Task: estimate the LDA result for SbInSe₂Te (Cm).
Answer: E_form -0.32 eV atom⁻¹

Task: estimate the r2SCAN result for a neutral nitrogen self-interstitial (Nᵢ) in wurtzite aluminum nitride (cell size N_atoms = 48).
Answer: theoretical largest energy gap near the Fermi level 2.362 eV and theoretical energy separation between the highest filled and lowest empty states 1.067 eV
In the lab, undoped AlN (2H, P63mc) shows a band gap of 6.2 eV (300 K).